DFT results

According to r²SCAN, a neutral Al-site vacancy (site 3 of 5) in ScAl5N6 (#156) (vs. pure elements, 48 atoms/cell) has a defect formation energy of 9.11 eV. According to HSE06, a neutral Pt self-interstitial in Ba2IrPt3Ge4 (#115) (vs. pure elements, 30 atoms/cell) (remark: doubtful: it includes the strain energy of another functional's geometry) has a defect formation energy of 0.65 eV. At the HSE06 level, neutral Cd on the Mg site in ordered Mg0.5Cd0.5S (#26) (vs. pure elements, 32 atoms/cell) shows a defect formation energy of 1.60 eV. At the r²SCAN level, neutral Ti on the Al site in TiMo5PtAl (#25) (vs. pure elements, 32 atoms/cell) shows a defect formation energy of 0.46 eV. At the PBEsol level, a neutral Sn-site vacancy in Cd3Sn3WO12 (#146) (vs. pure elements, 38 atoms/cell) shows a defect formation energy of 10.09 eV. At the r²SCAN level, neutral Nb on the Ni site in Nb6RhNi (#200) (vs. pure elements, 32 atoms/cell) shows a defect formation energy of 0.37 eV. At the HSE06 level, a neutral Te vacancy (site 1 of 2) in La6GeP2Te3 (P-1) (36-atom cell, from the pure elements) (remark: doubtful: it includes the strain energy of another functional's geometry) shows a defect formation energy of 4.26 eV. According to PBEsol, a neutral Al-site vacancy (15-fold site) in Fe5Al3B2 (#127) (vs. pure elements, 40 atoms/cell) has a defect formation energy of 3.53 eV. According to r2SCAN+rVV10, a neutral Pt-site vacancy (site 2 of 5) in MoCrPt14 (#123) (vs. pure elements, 32 atoms/cell) has a defect formation energy of 1.09 eV. According to r²SCAN, a neutral Ga self-interstitial in Ca2Zn7Ga (#115) (vs. pure elements, 30 atoms/cell) (remark: doubtful) has a defect formation energy of 1.42 eV. According to WC, a neutral Ti-site vacancy (site 1 of 2) in Ti4CuGaN2 (#187) (vs. pure elements, 32 atoms/cell) (remark: doubtful: it includes the strain energy of another functional's geometry) has a defect formation energy of 3.88 eV. At the r²SCAN level, a neutral Fe-site vacancy (site 2 of 4) in MnFe15 (#221) (32-atom supercell, Fe-rich conditions) shows a defect formation energy of 1.72 eV. At the MACE-MPA-0 (machine-learned potential) level, a neutral S-site vacancy (site 1 of 5) in Mo3ReS5Se3 (#8) (vs. pure elements, 24 atoms/cell) (remark: doubtful: it includes the strain energy of another functional's geometry) shows a defect formation energy of 2.59 eV. According to PET-MAD-S 1.6 (machine-learned potential), a neutral Se-on-Te antisite (site 1 of 2) in InGa3TeSe3 (P1) (32-atom cell, from the pure elements) (remark: doubtful: it includes the strain energy of another functional's geometry) has a defect formation energy of -0.51 eV. According to PET-OMat-S (machine-learned potential), a neutral Si-site vacancy (4-fold site) in ordered CaPt2Sn0.5Si1.5 (#115) (vs. pure elements, 30 atoms/cell) has a defect formation energy of 0.10 eV. At the PBEsol level, a neutral Mn-site vacancy (next to 10 Mn and 2 Si) in Mn5Si (#189) (36-atom supercell, Mn-rich conditions) shows a defect formation energy of 2.35 eV.